| compound | case | functional | remark | result |
|---|---|---|---|---|
| O interstitial in 3:1:1 (In:Ga:Zn) amorphous In-Ga-Zn oxide | electron chemical potential at the CBM, ½O2 as the reservoir | HISS | a learned potential made the glass; not checked against measurements, and a related check on crystals missed | standard deviation over sites of the formation energy (charge 0) 0.26 eV |
| vacant O site in amorphous In–Hf oxide (In:Hf = 5:1) | electron chemical potential at the CBM, ½O2 as the reservoir | r2SCAN meta-GGA | a learned potential made the glass; not checked against measurements; some of its traps are shallow in r2SCAN, and may ionise in a larger cell | standard deviation over sites of the formation energy (charge 0) 0.48 eV |
| vacant O site in amorphous In–Si oxide (In:Si = 5:1) | electron chemical potential at the CBM, ½O2 as the reservoir | HSE06 (relaxed in HSE06) | a learned potential made the glass; not checked against measurements; some of its traps are shallow in r2SCAN, and may ionise in a larger cell | standard deviation over sites of the formation energy (charge 0) 0.68 eV |
| F interstitial defect in amorphous In2O3 | electron chemical potential at the CBM, ½F2 as the reservoir | r2SCAN meta-GGA | a learned potential made the glass; not checked against measurements | standard deviation over sites of the formation energy (charge -1) 0.25 eV |
| interstitial H in amorphous In-Ga-Sn oxide (In:Ga:Sn = 1:1:1) | Fermi level at the conduction band minimum, against ½H2 | r2SCAN meta-GGA | a learned potential made the glass; not checked against measurements; some of its traps are shallow in r2SCAN, and may ionise in a larger cell | standard deviation over sites of the formation energy (charge -1) 0.36 eV |
| F-for-O substitution in amorphous Ga-Zn oxide with 1 Ga to every 5 Zn | EF = EC, with ½F2 and ½O2 as reference states | HSE06 hybrid DFT | a learned potential made the glass; not checked against measurements | standard deviation over sites of the formation energy (charge +1) 0.35 eV |